{"formula": "metal–ligand bond scission on Rh(211) (Rh(cyclo[CCHCHCHCH])(cod)* → Rh(cod)* + cyclo[CCHCHCHCH]*)", "case": "cod: 1,5-cyclooctadiene", "xc": "harmonic transition-state theory on optB88-vdW//rev-vdW-DF2", "remark": "the same calculation in rev-vdW-DF2 missed its lab check on barriers; an adsorbate's ring lies on the surface, and has nearly left its metal; no saddle, and the path may rise further", "log₁₀ of the forward rate constant k_f (s⁻¹) at 200 °C": 7.7, "log₁₀ of the forward rate constant k_f (s⁻¹) at 300 °C": 8.6, "log₁₀ of the forward rate constant k_f (s⁻¹) at 400 °C": 9.3}
{"formula": "reaction Ru(C2H5)Cp(CO)2* → Ru(cyclo[CCHCHCHCH])(C2H5)(CO)2* + H* on Ru(10-15) precovered with 11.8 H per nm²", "case": "1.69 nm² cell", "xc": "harmonic transition-state theory on optB88-vdW//rev-vdW-DF2", "remark": "the same calculation in rev-vdW-DF2 missed its lab check on clean surfaces' barriers; only an estimate, as no saddle converged; may be too fast, as any rise to the separated fragments isn't counted", "log₁₀ of the forward rate constant k_f (s⁻¹) at 200 °C": 6.5, "log₁₀ of the forward rate constant k_f (s⁻¹) at 300 °C": 7.5, "log₁₀ of the forward rate constant k_f (s⁻¹) at 400 °C": 8.2, "log₁₀ of the reaction probability per gas-surface collision at 300 °C, without blocking by the layer": 0.0}
{"formula": "the reaction SiHBr* → SiH* + Br* on Mo(321)", "xc": "harmonic transition-state theory on optB88-vdW//rev-vdW-DF2", "remark": "the same calculation in rev-vdW-DF2 missed its lab check on barriers; no saddle, as the path falls straight to the products", "log₁₀ of the forward rate constant k_f (s⁻¹) at 200 °C": 11.0, "log10 of the reverse rate coefficient in s⁻¹ per surface site at 300 °C, for unit coverages of the reacting species": 0.6}
{"formula": "Ru(CH₃C(CH₂)CH₃)Cl₃(ad) → RuCl₃(ad) + CH₃C(CH₂)CH₃(ad) on RuAl(110) (Al/Ru termination)", "xc": "harmonic transition-state theory on rev-vdW-DF2", "remark": "this method missed its lab check on barriers; the barrier may be far too high, as the path may not begin at the reactant's lowest pose", "log₁₀ of the forward rate constant k_f (s⁻¹) at 200 °C": 9.4, "log₁₀ of the forward rate constant k_f (s⁻¹) at 300 °C": 10.1, "log₁₀ of the forward rate constant k_f (s⁻¹) at 400 °C": 10.7, "log10 of the reverse rate coefficient in s⁻¹ per surface site at 300 °C, for unit coverages of the reacting species": 9.9}
{"formula": "decomposition of chemisorbed or physisorbed Hf(NH₂)F₄ to surface-bound Hf(NH)F₄ and H on Hf/N-terminated HfN(100)", "xc": "harmonic transition-state theory on rev-vdW-DF2", "remark": "this method missed its lab check on barriers", "log₁₀ of the forward rate constant k_f (s⁻¹) at 200 °C": 0.5, "log₁₀ of the forward rate constant k_f (s⁻¹) at 300 °C": 2.6, "log₁₀ of the forward rate constant k_f (s⁻¹) at 400 °C": 4.1, "log10 of the reverse rate coefficient in s⁻¹ per surface site at 300 °C, for unit coverages of the reacting species": -1.4}
{"formula": "SiH₄* → SiH₃* + H* on Ir(211) precovered with 1.6 hfac nm⁻²", "case": "1.82 nm² cell, hfac: hexafluoroacetylacetonate", "xc": "harmonic transition-state theory on optB88-vdW//rev-vdW-DF2", "remark": "the same calculation in rev-vdW-DF2 missed its lab check on clean surfaces' barriers; it may split as it lands; the saddle is mainly another motion than the bond's breaking; may be too fast, as any rise to the separated fragments isn't counted; a reactant or product has no intact minimum", "log₁₀ of the forward rate constant k_f (s⁻¹) at 200 °C": 8.3, "log₁₀ of the forward rate constant k_f (s⁻¹) at 300 °C": 8.8, "log₁₀ of the forward rate constant k_f (s⁻¹) at 400 °C": 9.1}
{"formula": "C₂H₄* → CH₂CH* + H* on Si-terminated HfSi(210) (b < c < a)", "xc": "harmonic transition-state theory on r2SCAN+rVV10//rev-vdW-DF2", "remark": "the same calculation in rev-vdW-DF2 missed its lab check on barriers", "log₁₀ of the forward rate constant k_f (s⁻¹) at 200 °C": 5.5, "log₁₀ of the forward rate constant k_f (s⁻¹) at 300 °C": 6.6, "log₁₀ of the forward rate constant k_f (s⁻¹) at 400 °C": 7.4, "log10 of the reverse rate coefficient in s⁻¹ per surface site at 300 °C, for unit coverages of the reacting species": 5.1, "log₁₀ of the surface reaction probability per collision from the gas phase at 300 °C": -1.5}
{"formula": "reaction H2* → 2 H* on Al-terminated γ-TiAl(110) precovered with 10.2 CH3 per nm²", "case": "1.37 nm² cell", "xc": "harmonic transition-state theory on optB88-vdW//rev-vdW-DF2", "remark": "the same calculation in rev-vdW-DF2 missed its lab check on clean surfaces' barriers; the surface itself rearranges; the layer rearranges into a lower form than its reference; the layer has a lower arrangement that the search missed; counts from the reactant's rearranged layer; may include a further rebuilding of the surface", "log₁₀ of the forward rate constant k_f (s⁻¹) at 200 °C": -3.6, "log₁₀ of the forward rate constant k_f (s⁻¹) at 300 °C": -1.3, "log₁₀ of the forward rate constant k_f (s⁻¹) at 400 °C": 0.4, "log10 of the reverse rate coefficient in s⁻¹ per surface site at 300 °C, for unit coverages of the reacting species": -10.5}